wurtzite ZnO [P63mc]; SCAN (remark: doubtful: it includes the strain energy of another functional's geometry); energy relative to the rocksalt structure -122.3 meV/atom